First-principles data

| Crystal | Symmetry | Method | Result |
|---|---|---|---|
| Pt3Zn2Al | Cmmm | r²SCAN | ⟨q_Bader⟩(Pt) -1.15 e; ⟨q_Bader⟩(Zn) 0.63 e; ⟨q_Bader⟩(Al) 2.20 e |
| BaZrSb2 | R-3m | r2SCAN+rVV10 | mean Bader basin volume V_Bader of Ba 28.7 Å^3; mean Bader basin volume V_Bader of Zr 16.9 Å^3; mean Bader basin volume V_Bader of Sb 41.5 Å^3 |
| SrYNi2P2 | P6_3/mmc | r²SCAN | electronic density of states at the Fermi level N(EF) 0.30 per eV per atom |
| SnO(SO4) | C2/c | r²SCAN | density of states effective mass for electrons 0.62 m₀; conduction band effective density of states Nc at 300 K 1.2e+19 cm^-3; energy separation to the next conduction band 2.63 eV; mh* 7.1 m₀; density-of-states mass md* for holes 14 m₀; effective valence band density of states (300 K) 1.3e+21 cm^-3 |
| Ba2Zn15Al2 | R-3m | r²SCAN | mean Bader basin volume V_Bader of Ba 24.7 Å^3; mean Bader basin volume V_Bader of Zn 16.8 Å^3; mean Bader basin volume V_Bader of Al 15.6 Å^3 |
| LaMg2Ga6 | Immm | r²SCAN | imaginary dielectric function ε2 (interband only) at 0.5 eV 33; imaginary dielectric function ε2 (interband only) at 0.75 eV 26; imaginary dielectric function ε2 (interband only) at 1 eV 32; imaginary dielectric function ε2 (interband only) at 1.25 eV 37; imaginary dielectric function ε2 (interband only) at 1.5 eV 35; imaginary dielectric function ε2 (interband only) at 2 eV 36 |
| SrAgSb2 | P4/nmm | r2SCAN+rVV10 | σ_abs/V for a small spherical nanoparticle in water at λ = 400–700 nm 29 μm²/μm³; σ_abs/V for a small spherical nanoparticle in water at λ = 700–1350 nm 7.5 μm²/μm³ |
| Ca5Sn2Te2 | Cmce | HSE06 | calculated Eg 1.26 eV |
| Y4Ni3Pd | Pm | r²SCAN | ρλ product along the least favorable axis 23.8 ×10⁻¹⁶ Ω m² |
| Pb2O(CO3) | P212121 | r²SCAN | B/G 1.41; longitudinal elastic wave velocity (vl) 2.45 km/s; transverse acoustic velocity 1.48 km/s; Debye velocity 1.64 km/s; characteristic Debye temperature Θ 193 K; κL,min 0.47 W/m·K |
| MnAu2Br6 | C2/c | r2SCAN+U+rVV10 | electronic density of states at the Fermi level N(EF) 0.50 per eV per atom |
| Pt8Zn2Sb | C2/m | r²SCAN | electronic density of states at the Fermi level N(EF) 0.65 per eV per atom |
| SrAu4Ga2Al | R-3m | r²SCAN | Au 5d orbital occupancy per atom 9.6; Au 5d-band center vs. EF (occupied states) -5.21 eV; Ga 4s orbital occupancy per atom 1.5; Ga 4s-band center vs. EF (occupied states) -6.18 eV; Ga 4p orbital occupancy per atom 2.4; Ga 4p-band center vs. EF (occupied states) -3.38 eV |
| Mn4ZnC2As | P-6m2 | r²SCAN | plasma energy ħω_p 1.92 eV; root-mean-square Fermi velocity 2.41 ×10⁵ m/s; figure of merit ρ0λ 34.3 ×10⁻¹⁶ Ω m²; ωp,min 0.71 eV; ωp,max 2.30 eV; resistivity scaling figure of merit ρλ for the best axis 24.3 ×10⁻¹⁶ Ω m² |
| Ag4CuF6 | P4/mnc | r2SCAN+U | formation energy per atom -1.32 eV/atom |
| Ba6In2Ga | P4_2/mnm | r²SCAN | Ga 4s orbital occupancy per atom 1.7; Ga 4s-band center vs. EF (occupied states) -5.58 eV; Ga 4p orbital occupancy per atom 3.1; Ga 4p-band center vs. EF (occupied states) -0.88 eV |